As measured, Mo2B (I4/mcm) has a formation enthalpy of -25.5 kcal/mol, or -0.369 eV/atom (298 K). When dimolybdenum boride (space group P-31m, No. 162) is calculated with GAM, the formation energy per atom is -0.07 eV/atom.
When CdIrNiGa (space group F-43m, No. 216) is calculated with r²SCAN-L, the formation energy per atom is -0.08 eV/atom.
We ran DFT-r2SCAN on Ti5RuFe4 (space group P4/mmm) and found that its formation energy per atom is -0.35 eV/atom.
We ran PET-OMAD-S (machine-learned potential) on Al2In4N3As3 (space group Amm2, No. 38) (remark: doubtful: it includes the strain energy of another functional's geometry) and found that its formation energy per atom is 0.10 eV/atom.
When K2LaRuO6 (space group Fm-3m) is calculated with DFT-r2SCAN, the formation energy per atom is -1.92 eV/atom.
We ran DFT-HSE06 on Hf2Zr4CoSn2 (space group Amm2) and found that its formation energy per atom is -0.38 eV/atom.
We ran GAM on CaAgSb (space group P-6m2, No. 187) (remark: doubtful: it relaxed to a cell whose proportions differ from the given one's by over 8%) and found that its formation energy per atom is -0.31 eV/atom.
When BaCu4Se3 (space group Cmcm, No. 63) is calculated with MACE-MPA-0 (machine-learned potential), the formation energy per atom is -0.59 eV/atom.
We ran DFT-r2SCAN on RhCo3Ni2Cu6 (space group I4/mmm) and found that its formation energy per atom is 0.11 eV/atom.
We ran DFT (LDA) on Ba4Nb2O9 (space group P6_3/m, No. 176) (remark: doubtful: it includes the strain energy of another functional's geometry) and found that its formation energy per atom is -3.19 eV/atom.
When InGaCdO4 (space group R3m) is calculated with r²SCAN+D3(BJ), the formation energy per atom is -1.75 eV/atom.
When chalcopyrite zinc tin nitride (space group I-42d, No. 122) is calculated with DFT-PBEsol, the formation energy per atom is -0.06 eV/atom.
Experimentally, ZnSe (F-43m) has a formation enthalpy of -163 kJ/mol (298 K). We ran rev-vdW-DF2 on zinc monoselenide (space group P6_3/mmc, No. 194) and found that its formation energy per atom is -0.41 eV/atom.
When TiPdNi4 (space group F-43m, No. 216) is calculated with revTPSS (remark: doubtful: it includes the strain energy of another functional's geometry), the formation energy per atom is -0.34 eV/atom.
We ran WC on SrPdP6 (space group C2/m, No. 12) and found that its formation energy per atom is -0.43 eV/atom.
When OsNi6Cu (space group P4/mmm, No. 123) is calculated with DFT (LDA) (remark: doubtful: it includes the strain energy of another functional's geometry), the formation energy per atom is 0.05 eV/atom.
We ran MS-PBEl on Cd3Zn5Te8 (space group R3m, No. 160) (remark: doubtful: it includes the strain energy of another functional's geometry) and found that its formation energy per atom is -0.42 eV/atom.
We ran DFT-PBEsol on K2NaAg3C6 (space group C2/m, No. 12) and found that its formation energy per atom is 0.46 eV/atom.
We ran DFT-r2SCAN on BaMnAlIn2 (space group P4/mmm, No. 123) and found that its formation energy per atom is -0.11 eV/atom.
When V2PdCu (space group P4/mmm, No. 123) is calculated with AM05, the formation energy per atom is -0.06 eV/atom.
We ran PET-OMat-S (machine-learned potential) on Ta7Ni (space group Im-3m, No. 229) and found that its formation energy per atom is 0.01 eV/atom.
We ran PET-MAD-S 1.6 (machine-learned potential) on TaNbPtS6 (space group Cm, No. 8) (remark: doubtful: it includes the strain energy of another functional's geometry) and found that its formation energy per atom is -0.90 eV/atom.
When PbCd2ZnSe4 (space group P1, No. 1) (P1 ordered phase, 58% dissimilar pairs) is calculated with DFT (LDA) (remark: doubtful: it includes the strain energy of another functional's geometry), the formation energy per atom is -0.45 eV/atom.
When TiIn7 (space group Fm-3m, No. 225) is calculated with optB88-vdW, the formation energy per atom is 0.08 eV/atom.
We ran DFT (LDA) on Pt3Ni3Cd2 (space group Pmmm, No. 47) (remark: doubtful: it includes the strain energy of another functional's geometry) and found that its formation energy per atom is -0.03 eV/atom.
When FeRh3Ni3 (space group I4mm, No. 107) is calculated with DFT (LDA), the formation energy per atom is 0.05 eV/atom.
We ran DFT-HSE06 on SnSi4C5 (space group P3m1, No. 156) (remark: doubtful: it includes the strain energy of another functional's geometry) and found that its formation energy per atom is 0.03 eV/atom.
We ran DFT-r2SCAN on ScMnPt4 (space group F-43m, No. 216) and found that its formation energy per atom is -0.74 eV/atom.
We ran DFT-r2SCAN on YAg2Si2 (space group I4/mmm, No. 139) and found that its formation energy per atom is -0.43 eV/atom.
When Cd2Pb2SeTe3 (space group Amm2, No. 38) is calculated with DFT-PBEsol, the formation energy per atom is -0.24 eV/atom.
When Ca2Au2Ag3 (space group C2/m, No. 12) is calculated with BEEF-vdW, the formation energy per atom is -0.46 eV/atom.
When V6AlSn (space group P-3) is calculated with PET-MAD-S 1.6 (machine-learned potential), the formation energy per atom is -0.15 eV/atom.